At the optB88-vdW//rev-vdW-DF2 level, the reaction CHNH2* → NH2* + CH* on Ru/Si-terminated CsCl-type RuSi(110) (remark: the same calculation in rev-vdW-DF2 missed its lab check) shows a barrier height from the adsorbed reactant to the transition state of 1.27 eV.
At the RPBE//rev-vdW-DF2 level, the dissociation of adsorbed CH₂NCH₂ into adsorbed CH₂NCH and H on Ir(111) shows a barrier height from the adsorbed reactant to the transition state of 0.36 eV.
According to optB88-vdW//rev-vdW-DF2, the decomposition of chemisorbed or physisorbed Al(CH₃)₂ClF to surface-bound Al(CH₃)₂F and Cl on Al/Rh-terminated RhAl(110) (remark: the same calculation in rev-vdW-DF2 missed its lab check) has a barrier height from the adsorbed reactant to the transition state of 0.39 eV.
At the r²SCAN+rVV10//rev-vdW-DF2 level, the reaction Rh(acac)* → Rh* + acac* on Si-terminated MnP-type RhSi(011) (axes b < a < c) (acac: acetylacetonate) (remark: the same calculation in rev-vdW-DF2 missed its lab check; the saddle is mainly another motion than the bond's breaking) shows a barrier height from the adsorbed reactant to the transition state of 1.35 eV.
At the RPBE//rev-vdW-DF2 level, CH₃(ads) → CH₂(ads) + H(ads) on ε-TaN(101̄1) (N termination) shows a barrier height from the adsorbed reactant to the transition state of 0.72 eV.
At the optB88-vdW//rev-vdW-DF2 level, the surface reaction Al(C₂H₅)I₂_ads → AlI₂_ads + C₂H₅_ads at the Al/Sc-terminated (111) surface of Al₃Sc (remark: the same calculation in rev-vdW-DF2 missed its lab check) shows a barrier height from the adsorbed reactant to the transition state of 1.13 eV and an apparent activation energy relative to the gas-phase reactant of -1.26 eV.
According to RPBE//rev-vdW-DF2, the reaction SiI3CH3* → SiI2CH3* + I* on Si-terminated TaSi2(10-12) (remark: the reactant is unbound in this method, so this means little) has a barrier height from the adsorbed reactant to the transition state of 0.30 eV.
At the optB88-vdW//rev-vdW-DF2 level, the reaction CH3OH* → CH3* + OH* on Si-terminated Mo3Si(110) (remark: the same calculation in rev-vdW-DF2 missed its lab check) shows a barrier height from the adsorbed reactant to the transition state of 1.37 eV and an apparent activation energy relative to the gas-phase reactant of 0.60 eV.
According to RPBE//rev-vdW-DF2, CHCC* → CH* + C2* on Si-terminated tetragonal MoSi₂(112) (remark: the surface itself rearranges; a much lower path may exist) has a barrier height from the adsorbed reactant to the transition state of 2.35 eV.
At the rev-vdW-DF2 level, the surface reaction CH₃N(CH₂)CH₂CHN(CH₂)CH₃_ads → CH₃NCH₂CHN(CH₂)CH₃_ads + CH₂_ads at the Co/Si-terminated (100) surface of CoSi (remark: this method missed its lab check) shows a barrier height from the adsorbed reactant to the transition state of 1.12 eV.
At the r²SCAN+rVV10//rev-vdW-DF2 level, the reaction RhCl(PF3)2* → Rh(PF3)2* + Cl* on Rh(111) precovered with 12.7 H per nm² (1.57 nm² cell) (remark: the same calculation in rev-vdW-DF2 missed its lab check on clean surfaces' barriers; the slab's lower magnetic state isn't used) shows a barrier height from the adsorbed reactant to the transition state of 0.27 eV, an apparent activation energy relative to the gas-phase reactant of -3.03 eV and a change in transition-state energy from the clean surface, with both energies relative to the gas of 0.63 eV.
At the RPBE//rev-vdW-DF2 level, the dissociation of adsorbed BH₂Br into adsorbed BH₂ and Br on W(110) shows a barrier height from the adsorbed reactant to the transition state of 0.06 eV and an apparent activation energy relative to the gas-phase reactant of -2.25 eV.
At the rev-vdW-DF2 level, H loss from CH₂CH* to give CH₂C* and H* on Si-terminated C49-TiSi₂(021) (a axis shortest, b axis longest) (remark: this method missed its lab check) shows a barrier height from the adsorbed reactant to the transition state of 0.68 eV.
At the optB88-vdW//rev-vdW-DF2 level, the reaction Al(CH3)* → Al* + CH3* on Al/Co-terminated CoAl(110) (remark: the same calculation in rev-vdW-DF2 missed its lab check) shows a barrier height from the adsorbed reactant to the transition state of 1.37 eV.
At the rev-vdW-DF2 level, the reaction CuCl* → Cu* + Cl* on Al-terminated θ-CuAl2(001) precovered with 6.8 CH3 per nm² (in-plane cell area 1.46 nm²) (remark: this method missed its lab check on clean surfaces' barriers; the surface itself rearranges; the layer rearranges into a higher form than its reference, and a lower one may exist; an adsorbed state may be short-lived; the saddle has no imaginary mode on a rigid slab) shows a barrier height from the adsorbed reactant to the transition state of 0.51 eV.
According to rev-vdW-DF2, the dissociation of adsorbed CH₃CHOH into adsorbed CH₂CHOH and H on Ru(0001) (remark: this method missed its lab check) has a barrier height from the adsorbed reactant to the transition state of 0.44 eV.
At the RPBE//rev-vdW-DF2 level, the reaction AlH3* → AlH2* + H* on Al-terminated Al3Ta(110) (remark: the top lies below the separated reactants or products) shows a barrier height from the adsorbed reactant to the transition state of 0.55 eV and an apparent activation energy relative to the gas-phase reactant of -1.23 eV.
At the r²SCAN+rVV10//rev-vdW-DF2 level, the reaction Ti(N(CH3)2)3(Cp)* → Ti(N(CH3)2)3* + (Cp)* on Si-terminated TiSi(210) (axes b < c < a) (remark: the same calculation in rev-vdW-DF2 missed its lab check) shows a barrier height from the adsorbed reactant to the transition state of 0.75 eV and an apparent activation energy relative to the gas-phase reactant of -0.52 eV.
According to r²SCAN+rVV10//rev-vdW-DF2, Mo(NH₂)Br₄* dissociation to Mo(NH)Br₄* and H* on the Mo/N termination of β-Mo₂N(001) (remark: the same calculation in rev-vdW-DF2 missed its lab check; may include the slab's own magnetism) has a barrier height from the adsorbed reactant to the transition state of 1.65 eV.
According to optB88-vdW//rev-vdW-DF2, the reaction cyclo[CCCHCHCH]* → CCHCHCHC* on Sc/Si-terminated ScSi(010) (axes c < a < b) (remark: the same calculation in rev-vdW-DF2 missed its lab check) has a barrier height from the adsorbed reactant to the transition state of 0.96 eV.
At the r²SCAN+rVV10//rev-vdW-DF2 level, the decomposition of chemisorbed or physisorbed CH₃CH₂CH₃ to surface-bound CH₃CH₂CH₂ and H on Al/Ni-terminated NiAl(110) (remark: the same calculation in rev-vdW-DF2 missed its lab check) shows a barrier height from the adsorbed reactant to the transition state of 1.29 eV and an apparent activation energy relative to the gas-phase reactant of 0.99 eV.
At the optB88-vdW//rev-vdW-DF2 level, the dissociation of adsorbed Mo(CH₂CHCH₂)₄ into adsorbed Mo(CH₂CHCH₂)₃(CH₂CHCH) and H on Mo(110) (remark: the same calculation in rev-vdW-DF2 missed its lab check; the barrier may be too low, as DFT didn't follow the whole path) shows a barrier height from the adsorbed reactant to the transition state of 0.61 eV and an apparent activation energy relative to the gas-phase reactant of -1.55 eV.
According to RPBE//rev-vdW-DF2, CH₃CH(CH₃)NCH(a) → CH₃C(CH₃)NCH(a) + H(a) on the Si-terminated (111) face of CoSi₂ has a barrier height from the adsorbed reactant to the transition state of 1.27 eV.
According to rev-vdW-DF2, PF₂(a) → PF(a) + F(a) on the Si-terminated (111) face of NiSi₂ (remark: this method missed its lab check) has a barrier height from the adsorbed reactant to the transition state of 0.68 eV.